Computed values

PBE gives HfO2 (P42/nmc) a unit-cell edge length a of 3.604 Å, a c lattice constant of 5.264 Å, a mass density of 10.22 g/cc, a mean nearest-neighbour distance of 2.069 Å and a shortest Hf–X distance (X any atom) of 2.069 Å. As measured, HfO2 (phase not stated) has a density of 10.2 g/cm³.
PBE gives HLaO (Fddd) (at 3 GPa) a computed min. direct gap of 2.307 eV.